Simulation summary

At the HSE06 level, rhombohedral Sr$_{2}$Cd$_{2}$SbAsF$_{2}$ (space group R3m, no. 160) shows a hole Fermi surface complexity factor (HSE06) of 3.5, a hole mass m$_{h}$ along the lowest-mass direction with the HSE06 hybrid functional of 0.20 m₀, a smallest HSE06 direct gap between the top two valence bands near the band edge of 0.40 eV, an assured hole Fermi surface complexity factor (HSE06) of 3.5 and an assured hole density-of-states effective mass (HSE06) of 0.68 m₀.
At the HSE06 level, Sr3Cd2Sb2F4 (space group I4/mmm) shows a hole Fermi surface complexity factor (HSE06) of 3.5, a hole mass m$_{h}$ along the lowest-mass direction with the HSE06 hybrid functional of 0.24 m₀, a smallest HSE06 direct gap between the top two valence bands near the band edge of 0.40 eV, an assured hole Fermi surface complexity factor (HSE06) of 3.5 and an assured hole density-of-states effective mass (HSE06) of 0.83 m₀.